Simulation summary

With MS0, we obtain for hexagonal LuAuSi (P-6m2) a density of states within about 0.2 eV of the Fermi level of 0.204 states/eV per atom.
With r²SCAN, we obtain for monoclinic NiPtBi3 (P2_1/m) (external pressure of 6 GPa) a volume of 21.9 Å³/atom.
With GGA-PBEsol, we obtain for tetragonal Hg2PoTe (P4/mmm) (uniaxial [110] strain of +1%) a volume of 28.3 Å³/atom.
With GGA-PBEsol, we obtain for monoclinic RbZn2Br5 (C2) a lowest optical phonon at the zone centre (negative if imaginary) of 11.83 cm⁻¹, a mean electronic relative permittivity of 3.311 and a long-wavelength refractive index (mean over directions) of 1.819.
With rMS-RPBEl, we obtain for orthorhombic CrMn3Ni2 (Amm2) ((001) biaxial strain, ε = +2.4%) a volume of 10.8 Å³/atom.
With r²SCAN, we obtain for hexagonal barium titanium selenide (BaTiSe3) (P6_3/mmc) (uniaxial [0001] strain of -1%) a mean transverse strain of 0.180 %.
Calculations on trigonal Ir2Cu3Al3 (P3m1) with r²SCAN yield a formation energy of -0.41 eV/atom.
With HSE, we obtain for orthorhombic Y2Ga4AlBN8 (Amm2) an onset of strong absorption (10 per μm) of 3.768 eV, a reflectance at 589 nm of 18.34 %, a refractive index at 589 nm of 2.498, an extinction coefficient at 589 nm of 0.000, a refractive index at 193 nm of 2.897 and an extinction coefficient at 193 nm of 1.291.
With r²SCAN+D3(BJ), we obtain for CTe2 (Pbcn) (at 0.5 GPa) (remark: doubtful) a hole mass (harmonic mean over directions) of 0.325 m_e.
Calculations on Y3N2 (R-3m) with MACE-MPA-0 (machine-learned potential) (remark: doubtful: the cell is unstable against strain in DFT) yield a shear modulus (Hill average) of 37.97 GPa, a Young's modulus (Hill average) of 98.26 GPa, an elastic constant C11 of 196.3 GPa, an elastic constant C12 of 42.83 GPa, an elastic constant C13 of 22.12 GPa and an elastic constant C33 of 156.3 GPa.
With GGA-PBEsol, we obtain for orthorhombic Sr4AuIn3 (Pmm2) (remark: doubtful: it relaxed to a cell whose proportions differ from the given one's by over 8%) an elastic Debye temperature of 169.1 K.
With GGA-PBEsol, we obtain for rhombohedral Cd2PCl (R3m) (remark: without LO-TO splitting) a highest zone-center phonon frequency of 300 cm-1.
Calculations on orthorhombic TlGaO2 (Ima2) with MACE-MPA-0 (machine-learned potential) yield a shear modulus (Hill average) of 18.62 GPa, a Young's modulus (Hill average) of 50.87 GPa, a Poisson's ratio (Hill average) of 0.366, a longitudinal speed of sound in a polycrystal of 3.393 km/s, a transverse speed of sound in a polycrystal of 1.560 km/s and an elastic Debye temperature of 205.1 K.
With mBEEF, we obtain for rhombohedral Pd6S (R-3m) a density of states within about 0.2 eV of the Fermi level of 0.795 states/eV per atom.
Measurements on unstrained Mn3Si (DO3, Fm-3m) find an ordered moment of 1.72 μB (for Mn, B site). With GGA-PBEsol, we obtain for D03 trimanganese silicide (uniaxial [111] strain of -1%) (remark: doubtful) a density of states within about 0.2 eV of the Fermi level of 0.997 states/eV per atom, a mean Fermi velocity of 1.800 10⁵ m/s, a spin polarisation near the Fermi level of 71.82 %, a largest spin moment on one atom of 2.207 μB, a magnetocrystalline anisotropy (positive for an easy axis) of 0.002 meV/atom and a magnetocrystalline anisotropy per volume (positive for an easy axis) of 0.037 MJ/m³.
With SOGGA, we obtain for rhombohedral Y3MoO6 (R-3) (remark: doubtful: it includes the strain energy of another functional's geometry) a formation energy of -3.01 eV/atom.